| compound | system | theory | remark | result |
|---|---|---|---|---|
| amorphous In-Ga oxide (In:Ga = 1:2) | Ga atom (bonded to 5 O at 1.90 to 2.18 Å) (the lower in coupling of 2 such), defect-free, quenched sample 4 | r²SCAN | such values missed their lab check; a learned potential made the glass | quadrupole coupling C_Q of ⁷¹Ga -11.1 MHz; field-gradient asymmetry η 0.57 |
| amorphous gallium-zinc oxide (5:1 Ga:Zn) | Ga atom (bonded to 4 O; to 5 O without the defect; 2.38 Å from the defect) at an O vacancy (charge +2; the missing O was bonded to 4 Ga; nearest metals Ga at 2.0 Å, Ga at 2.1 Å, Ga at 2.3 Å, Ga at 2.4 Å and Ga at 3.6 Å) | r²SCAN | such values missed their lab check; a learned potential made the glass | quadrupole coupling C_Q of ⁷¹Ga 25.2 MHz; field-gradient asymmetry η 0.42 |
| a-In–Ga–Zn–O with cation ratio In:Ga:Zn = 1:4:1 | Ga atom (with a share of the trapped electrons; neighbours O at 1.89, 1.95 and 1.95 Å; nearest metal Ga at 2.59 Å; 1.56 Å from the defect) at an O vacancy (charge 0; the missing O was bonded to 2 Ga and 1 Zn; nearest metals Ga at 1.5 Å, Ga at 1.6 Å, Zn at 2.2 Å, Zn at 3.6 Å and Zn at 3.6 Å) | HSE06 on r2SCAN geometries | such values missed their lab check; a learned potential made the glass | quadrupole coupling C_Q of ⁷¹Ga -21.4 MHz; field-gradient asymmetry η 0.41 |
| a-In–Ga–Zn–O with cation ratio In:Ga:Zn = 1:3:6 | Ga atom (bonded to 4 O at 1.82 to 1.86 Å) (the higher in coupling of 2 such), quenched structure 7, no defects | r²SCAN | such values missed their lab check; a learned potential made the glass | quadrupole coupling C_Q of ⁷¹Ga 12.0 MHz; field-gradient asymmetry η 0.62 |
| amorphous gallium-zinc oxide (2:1 Ga:Zn) | Ga atom (bonded to 4 O at 1.80 to 1.87 Å), quenched structure 3, no defects | r²SCAN | such values missed their lab check; a learned potential made the glass | quadrupole coupling C_Q of ⁷¹Ga 17.2 MHz; field-gradient asymmetry η 0.75 |
| amorphous gallium-zinc oxide (1:2 Ga:Zn) | Ga atom (bonded to 4 O; 3.44 Å from the defect) at interstitial H (charge -1; as a hydroxyl; nearest metals Zn at 2.4 Å, Zn at 2.5 Å, Zn at 2.6 Å, Zn at 2.6 Å and Ga at 3.2 Å) | r²SCAN | such values missed their lab check; a learned potential made the glass; metals trap two of the electrons, and in HSE06 such forms are almost never as stable as charge +1; includes a lasting rearrangement of the glass | quadrupole coupling C_Q of ⁷¹Ga 19.0 MHz; field-gradient asymmetry η 0.33 |
| amorphous indium-gallium oxide (1:5 In:Ga) | Ga atom (bonded to 5 O; to 4 O without the defect; 3.36 Å from the defect) at an O vacancy holding one H (charge -1; as H on metal; the missing O was bonded to 3 Ga; nearest metals Ga at 1.4 Å, Ga at 1.9 Å, Ga at 2.0 Å, Ga at 3.2 Å and Ga at 3.5 Å) | r²SCAN | such values missed their lab check; a learned potential made the glass; metals trap two of the electrons, and in HSE06 such forms are almost never as stable as charge +1 | quadrupole coupling C_Q of ⁷¹Ga -12.5 MHz; field-gradient asymmetry η 0.76 |
| amorphous In-Ga oxide (In:Ga = 2:1) | Ga atom (bonded to 5 O; to 4 O without the defect; 2.42 Å from the defect) at interstitial H (charge -1; as a hydroxyl; nearest metals Ga at 2.4 Å, In at 2.7 Å, In at 2.8 Å, Ga at 2.8 Å and In at 3.0 Å) | HSE06 on r2SCAN geometries | such values missed their lab check; a learned potential made the glass; it may ionize in a larger cell; metals trap two of the electrons, and in HSE06 such forms are almost never as stable as charge +1; the sign means little, as η is near 1 | quadrupole coupling C_Q of ⁷¹Ga 20.0 MHz |
| a-In–Ga–Zn–O with cation ratio In:Ga:Zn = 2:3:1 | Ga atom (bonded to 5 O; 3.25 Å from the defect) at interstitial H (charge -1; as H on metal; nearest metals In at 1.9 Å, In at 2.0 Å, Ga at 3.0 Å, Ga at 3.2 Å and In at 3.4 Å) | LAK on r2SCAN geometries | such values missed their lab check; a learned potential made the glass; the structure isn't a minimum in HSE06; usually not the lowest form at this charge | quadrupole coupling C_Q of ⁷¹Ga -13.5 MHz |
| amorphous gallium-zinc oxide (1:1 Ga:Zn) | Ga atom (bonded to 4 O; 3.14 Å from the defect) at interstitial H (charge -1; as H on metal; nearest metals Ga at 1.5 Å, Zn at 2.1 Å, Ga at 2.7 Å, Zn at 2.9 Å and Ga at 3.1 Å) | LAK on r2SCAN geometries | such values missed their lab check; a learned potential made the glass; usually not the lowest form at this charge; includes a lasting rearrangement of the glass | quadrupole coupling C_Q of ⁷¹Ga -11.5 MHz |
| amorphous Ga$_2$O$_3$ | Ga atom (bonded to 4 O; 1.75 Å from the defect) at an O vacancy (charge +2; the missing O was bonded to 3 Ga; nearest metals Ga at 1.8 Å, Ga at 2.1 Å, Ga at 2.4 Å, Ga at 2.8 Å and Ga at 3.3 Å) | LAK on r2SCAN geometries | such values missed their lab check; a learned potential made the glass; the structure isn't a minimum in HSE06; includes a lasting rearrangement of the glass | quadrupole coupling C_Q of ⁷¹Ga 20.3 MHz |
| a-In–Ga–Zn–O with cation ratio In:Ga:Zn = 1:3:2 | Ga atom (bonded to 4 O; 3.85 Å from the defect) at an O vacancy (charge 0; the missing O was bonded to 2 In and 2 Zn; nearest metals Zn at 1.4 Å, In at 1.8 Å, Zn at 2.3 Å, In at 3.1 Å and Zn at 3.2 Å) | LAK on r2SCAN geometries | such values missed their lab check; a learned potential made the glass | quadrupole coupling C_Q of ⁷¹Ga 10.5 MHz |
| a-In–Ga–Zn–O with cation ratio In:Ga:Zn = 1:2:1 | Ga atom (bonded to 5 O; 3.08 Å from the defect) at interstitial H (charge -1; as a hydroxyl; nearest metals Ga at 2.5 Å, In at 2.7 Å, In at 3.0 Å, Ga at 3.1 Å and Zn at 3.1 Å) | LAK on r2SCAN geometries | such values missed their lab check; a learned potential made the glass; it may ionize in a larger cell; metals trap two of the electrons, and in HSE06 such forms are almost never as stable as charge +1 | quadrupole coupling C_Q of ⁷¹Ga 9.4 MHz |
| a-In–Ga–Zn–O with cation ratio In:Ga:Zn = 2:1:2 | Ga atom (bonded to 4 O at 1.84 to 1.89 Å), quenched structure 5, no defects | r²SCAN | such values missed their lab check; a learned potential made the glass | quadrupole coupling C_Q of ⁷¹Ga 27.0 MHz; field-gradient asymmetry η 0.04 |
| amorphous InGaZnO$_4$ quenched at 3 K/ps | Ga atom (bonded to 5 O; 3.59 Å from the defect) at interstitial H (charge +1; as a hydroxyl; nearest metals In at 2.6 Å, In at 2.6 Å, In at 2.6 Å, Zn at 2.7 Å and Zn at 3.0 Å) | r²SCAN | such values missed their lab check; a learned potential made the glass | quadrupole coupling C_Q of ⁷¹Ga -17.5 MHz; field-gradient asymmetry η 0.65 |